Calculated properties

DFT-LDA gives Ga₂AlP₃ [I-4m2] an average volume per atom of 20 Å³/atom. PET-OMat-S (machine-learned potential) gives LaRhGe [C2/m] an average volume per atom of 22 Å³/atom. r2SCAN+D3(BJ) predicts that Mg₃SnSe₄ [I-42m] has an average volume per atom of 29 Å³/atom. HSE06 hybrid DFT gives CdBeHg₂Te₄ [I-42m] an average volume per atom of 32 Å³/atom. SOGGA gives Mn₂AlGaGe₂ [Imma] an average volume per atom of 14 Å³/atom. DFT (PBEsol) predicts that Zr₃Pt₄As₄ [I-42m] has an average volume per atom of 20 Å³/atom. SCAN+rVV10 gives MgZn₂SnSe₄ [I-42m] an average volume per atom of 27 Å³/atom. r2SCAN meta-GGA gives Y₃Pt₂AuZn₃ [P-62m] an average volume per atom of 20 Å³/atom.